Si (Fd-3m), interstitial Ti at the 30° Shockley partial, Burgers vector 1/6⟨112⟩, line along ⟨110⟩, glide plane (111), core structure: glide set, with its core atoms paired along the line, one defect per 15.4 Å of line; r²SCAN; shortest interatomic distance to Ti at the core in charge state +1 2.5 Å; Löwdin atomic charge of Ti at the dislocation core (defect charge state +1) 0.67 e; Hirshfeld moment on the Ti atom at the dislocation core (q = +1) 1.63 μ_B; lowest-energy site to core center distance (q = +1) 1.0 Å; excess Voronoi volume of its most stable site in the clean dislocation core, for charge state +1 4.4 %
Pd5AgP (P4/mmm); r²SCAN (remark: not checked against measurements); Pd s-orbital share of the PDOS at E_F 13 %; Pd p-orbital share of the PDOS at E_F 5 %; Pd d-state weight in the summed PDOS at E_F 55 %; Ag s-orbital share of the PDOS at E_F 4 %; Ag p-orbital share of the PDOS at E_F 1 %; Ag d-state weight in the summed PDOS at E_F 6 %